{"formula": "WMoSn", "sg": "I4/mmm", "xc": "MS-PBEl", "density of states within about 0.4 eV of the Fermi energy [states/eV per atom]": 0.383}
{"formula": "Cd2Zn6S5Se3", "sg": "P3m1", "case": "neutral selenium-on-sulfur antisite (Se(S)) (site 2 of 5), 48 atoms per supercell", "xc": "DD-RSH-CAM", "calculated largest spacing between adjacent energy levels near the Fermi level [eV]": 2.344, "calculated HOMO-LUMO gap [eV]": 2.344}
{"formula": "Sr5CaZn4", "sg": "P4/mmm", "case": "(110) surface, 8.2 Å thick film", "xc": "HSE06", "E_vac − E_F [eV]": 2.71}
{"formula": "Cu9Al2Ge", "sg": "P4/mmm", "case": "neutral oxygen interstitial (O(i)), 48-atom host supercell, chemical potentials taken from the elemental phases", "xc": "LDA", "remark": "doubtful: it includes the strain energy of another functional's geometry", "defect formation energy [eV]": -1.48}
{"formula": "Rb4NiO4", "sg": "C2/m", "case": "(010) surface, 12.7 Å thick film", "xc": "HISS", "remark": "doubtful: this k-mesh is coarse for a metal", "E_vac − E_VBM [eV]": 4.81}
{"formula": "V2Ru", "case": "thin film exposing the (0001) face, ~13 Å thick ({111} of the parent cubic lattice)", "xc": "HISS", "E_vac − E_F [eV]": 4.11}
{"formula": "tetragonal barium molybdate", "case": "rhodium substitutional on molybdenum (Rh(Mo)), 1/4 substitution", "observed": "undoped BaMoO4 (scheelite, I41/a): optical gap 4.5 eV (powder, ball-milled 5 h at 500 rpm, crystallite size 24 nm, UV-Vis absorption)", "xc": "HSE06", "remark": "doubtful", "calculated largest spacing between adjacent energy levels near the Fermi level [eV]": 1.600}
{"formula": "MgSn4ZnO6", "case": "neutral magnesium-on-tin antisite (Mg(Sn)) (site 3 of 4) in a sheet, 36 atoms per supercell", "xc": "r2SCAN", "remark": "doubtful", "E_vac − E_VBM [eV]": 5.32}
{"formula": "LuScMnFe3C4", "sg": "C2", "xc": "SOGGA11", "ΔH_f [eV/atom]": -0.49}
{"formula": "BaPdGa", "sg": "P6_3/mmc", "xc": "PET-OMat-S (machine-learned potential)", "ΔH_f [eV/atom]": -0.60}
{"formula": "Tl2ReCl2Br4", "sg": "C2/m", "case": "(110) surface, 11.5 Å thick film", "xc": "HISS", "remark": "not the ground state", "calculated electronic band gap [eV]": 3.13}
{"formula": "D019 Fe3Ge", "sg": "P6_3/mmc", "case": "(10-11) surface, 6.0 Å thick film", "xc": "PBEsol", "density of states within about 0.2 eV of the Fermi energy [states/eV per atom]": 1.048, "spin polarisation near the Fermi level [%]": -26.51, "largest local magnetic moment (spin contribution) [μB]": 2.427}